Calculated properties

We ran r2SCAN+rVV10 on the etch step SOCl2(g) → Cl (on 2 In) + SOCl (on 1 In and 1 O), with the surface's In-O parted (SOCl2 breaking its S-Cl bond) on bixbyite-structured In2O3 (111) surface without adsorbates (computational cell spanning 1.78 nm² in the surface plane) and found that its ΔZPE‡ (relative to the adsorbed state) is -0.02 eV, its change in zero-point energy from the separated reactants to the transition state is 0.00 eV, its ZPE correction to E_ads (before reaction) is 0.02 eV and its change in zero-point energy from the separated reactants to the product is 0.04 eV.

We ran r2SCAN+rVV10 on the reaction SiH3Cl(g) → SiH2Cl* + H* (dissociative adsorption; SiH2Cl goes to the Ge rest atom and H to the Ge adatom) at an adatom and the nearest rest atom (bare Ge and bare Ge) on clean Ge(111)-2×2 with adatoms (1.66 nm² cell) and found that its ΔZPE‡ (transition state minus adsorbed state) is -0.04 eV, its ZPE correction to the apparent activation barrier, measured from the separated reactants is -0.02 eV, its ΔZPE_ads before reaction is 0.02 eV and its zero-point vibrational energy (ZPVE) correction to the reaction energy of the product relative to the separated reactants is -0.01 eV.